According to DFT-PBEsol, WSi2 (Fm-3m) has a heat of formation of 0.5 eV atom⁻¹. As measured, WSi2 (I4/mmm) has a formation enthalpy of -92.885 kJ/mol. According to PBE+D3(BJ), Ga2AlAs3 (Imm2) ((001) plane strained biaxially by -0.8%) (remark: without LO-TO splitting) has a top zone-centre optical mode of 368 cm⁻¹. According to RPBE, Y6ScGaN8 (C2/m) (remark: doubtful: it includes the strain energy of another functional's geometry) has a heat of formation of -1.3 eV atom⁻¹. At the DFT-PBE level, La2HgSnO6 (R-3) shows a heat of formation of -2.2 eV atom⁻¹. At the HSE06@PBE level, Ga2B2N3P (P3m1) shows a computed electronic band gap of 1.8 eV. According to DFT-PBE, InAl3O6 (Cm) has a me* of 0.34 mₑ. At the MACE-MPA-0+D3(BJ) (machine-learned potential) level, CuPt-ordered Ga2PAs (R3m) (+1.5% uniaxial strain along [11-20], other dimensions held) shows a minimum optical phonon frequency ω_min at the Γ point (imaginary modes negative) of 73.18 cm⁻¹. According to DFT-PBE, BaSrRu2O6 (Imm2) ((001) plane strained biaxially by +2.4%) has a mean density of states in a window of roughly ±0.2 eV centred on EF of 0.393 states/eV per atom, a spin polarization P close to the Fermi level of -44.61 %, a maximum local spin moment of 1.342 μB, an energy difference ΔE with respect to the unstrained lattice of 11.58 meV atom⁻¹ and an average of the two in-plane principal stresses (tension taken as positive) of 6.041 GPa. At the DFT-r2SCAN level, KBiHf2O6 (P4/mmm) shows a computed electronic band gap of 2.7 eV. According to B3LYP, CdHgTe2 (P-4m2) has a computed electronic band gap of 0.9 eV. According to revTPSS, Na6CS (P-6m2) has a mean density of states in a window of roughly ±0.2 eV centred on EF of 0.210 states/eV per atom. At the DFT (LDA) level, GeS (R3m) shows a shear modulus (VRH average) of 42.17 GPa, an E_VRH of 102.2 GPa, a C11 of 138.4 GPa, a C12 of 30.59 GPa and a C13 of 37.77 GPa.